Simulation summary

formula & symmetry & case & theory & remark & result \\
\hline
H interstitial near where pseudomorphic Al0.25Ga0.75N meets the (0001) face of GaN & - & 2.5 Å into the Al0.25Ga0.75N from interface 1, the Ga face, (0001), of GaN against Al0.25Ga0.75N, bonded to 1 N at charge +1, bonded to 3 Ga at charge -1 & HISS & one site in one model; shallow levels aren't counted & energetically favoured charge state with EF at the top of the GaN valence band 1 e; stable charge state at the CBM of GaN -1 e \\
H2S adsorbed on AlN(10-10), with one F on each top Al and one H on each top N & - & coverage 1.08 per nm², intact & RPBE-D3//r2SCAN+rVV10 & not checked against measurements & adsorption energy (negative if bound) -0.44 eV \\
non-crystalline InGaZnO4 & - & In atom (neighbours O at 2.10, 2.12, 2.12, 2.17 and 2.18 Å; nearest metal Ga at 3.26 Å; 2.5 Å from the defect) at interstitial H (charge +1; as a hydroxyl; nearest metals Ga at 2.4 Å, Ga at 2.5 Å, In at 2.5 Å, In at 2.6 Å and Zn at 3.3 Å) & r²SCAN & not checked against measurements; a learned potential made the glass; without the cell's charged background, about 0.2 eV higher per unit of positive charge; with the core hole its sign may differ & initial-state In 1s binding energy relative to the average for indium in the defect-free film 0.17 eV; defect-induced initial-state shift in the In 1s binding energy of the same atom 0.39 eV \\
cubic carbon (C) & No. 227 & Co_i & HSE06 & a lower state may be missing; less sure for a partly filled d or f shell; the host's gap may be too narrow; this method missed its lab check & donor level (0/+) above Ev 1.91 eV; donor level (0/+) below Ec 3.39 eV; acceptor level (-/0) above Ev 2.95 eV; acceptor level (-/0) below Ec 2.35 eV \\
Ca,O-codoped wurtzite Al0.75Sc0.25N with 2.08% of the cation sites occupied by Ca and 2.08% of the anion sites by O & - & stress-free, Al35Sc12CaN47O SQS supercell, one configuration, monodomain & GGA-PBEsol & the same calculation in r2SCAN+rVV10 missed its lab check & piezoelectric coefficient d33 19.7 pm/V; piezoelectric coefficient d31 -7.3 pm/V; piezoelectric coefficient d15 -3.3 pm/V; d33,f of a substrate-clamped film along the c axis 11.12 pm/V \\
individual Sb atom on a free-standing 1H-MoSe2 membrane with a defect cut from its upper face by removing one Mo and three Se atoms bonded to it & - & - & r2SCAN+rVV10 & this method missed its lab check & −ΔE_ads at the most stable site, relative to the free atom 2.79 eV; transition-state energy for penetration relative to the free atom -1.83 eV; energy at the most stable site relative to bulk Sb 0.00 eV; energy change on moving one Sb atom from the bulk to the transition state for crossing the sheet 0.96 eV; energy relative to an adatom on the pristine sheet at its deepest site -2.50 eV; energy change from an adatom on the pristine sheet to the transition state for crossing the sheet -1.54 eV \\
freestanding (001)-oriented tetragonal Hf0.5Zr0.5O2 (P42/nmc) thin film with a thickness of 6 cation layers & - & indexing cell 3.6 × 3.6 × 5.2 Å, alternate-plane Hf/Zr order, substitution per face: 1 × (2 F for one O) per 26 Å² & one-shot HSE06 on r2SCAN+rVV10 orbitals and geometries & not checked against measurements; the film left that phase as it relaxed, and what it became depends on the search & surface excess energy per unit area, averaged over the top and bottom surfaces and referenced to the crystal and free HF and H2O at 0 K -0.444 J m⁻²; ΔE vs. bulk m-phase (P21/c) and free HF and H2O at 0 K 7.2 meV per cation; surface reaction energy for HF on the bare film, per O swapped for 2 F with H2O eliminated (negative if downhill) -2.786 eV \\
wurtzite GaN & P63mc & Ge on N's site, in its lowest form at each charge & HSE06 & not checked against measurements & acceptor level (-/0) above Ev 1.90 eV; pressure derivative of the (0/-1) level position above the valence-band maximum 8 meV/GPa; pressure coefficient of the energy separation from the (0/-1) level up to the CBM 31 meV/GPa \\
cubic nickel monoaluminide (NiAl) & No. 221 & self-supporting film (orientation (110), thickness 0.61 nm), 3 layers of atoms, upper face decorated with ordered oxygen adatoms at an areal density of 8.6 nm⁻² & r²SCAN & - & adsorption height of O relative to the highest film atom 0.79 angstrom; shortest O–Al adsorbate–substrate distance 1.77 angstrom; shortest O–Ni adsorbate–substrate distance 1.95 angstrom \\
otherwise clean Si(001)-2×1 & - & reaction F* + H* → HF(g) (recombinative desorption) at neighbouring atoms of two dimers in one row (Ge-F and Ge-H), 2.36 nm² cell & r2SCAN+rVV10 & - & TS distance between the F and H atoms that become bonded 1.27 angstrom; d(Ge–H) at the TS (bond cleaved) 1.79 angstrom; d(Ge–F) at the TS (bond cleaved) 2.00 angstrom; lower bound on the TS imaginary frequency 1095 1/cm \\
PSG with a cation fraction P/(P + Si) of 1/9 (model Si32P4O74) & - & reaction Si-O + HF → Si-F + H-O of one molecule with one Si-O bond, representative scissile bond of 1.62 Å, attacked Si center 4-fold coordinated by O, departing O 2-fold by Si with a bond angle of 148° & r2SCAN on r2SCAN+rVV10 geometries & not checked against measurements; the glass is a bond-switching model & energy of the molecular precursor state relative to the gas-phase molecule plus the empty glass -0.20 eV \\
gaseous In(acac)3 & - & name: tris(acetylacetonato)indium & ωB97X-D3(BJ) & - & net atomic charge of indium in the Hirshfeld scheme 0.67 e; Hirshfeld charge on each acetylacetonato ligand -0.23 e \\